clean Co(0001), surface Co atom (bonded to 9 Co, and to O and C of the adsorbate; level with the adsorbate-free surface's top heavy atom; one of 2 alike) beside reacted Mo(CO)6 (split into C5MoO5 (on Co) and CO (on Co)), at a coverage of 1.19/nm²; RPBE ΔSCF on r2SCAN+rVV10 geometries (remark: its lab check passed, but had no case like this; other products may be lower; about the mean of a spin-split line); ΔBE(Co 2p3/2) vs. the substrate peak: -0.17 eV